Within DFT-r2SCAN, B2Al3P4As (space group R3m) is found to have an electron effective mass m* of 0.38 m₀.
Li2HgI4 (space group P-42m) was studied in DFT-PBE, where its unit cell dimension a equals 6.539 Å, its c-axis lattice parameter equals 6.296 Å, its density ρ equals 4.454 g/cm3 and its nearest-neighbor distance averaged over all atoms equals 2.803 Å.
Within DFT-PBE, HfMoN (space group Pmn21) (on the lattice of HfTiN) is found to have a computed energy band gap of 0.00 eV.
TlGaPAs (space group Pmm2) was studied in MACE-MPA-0 (machine-learned potential), where its bulk elastic modulus equals 58 GPa.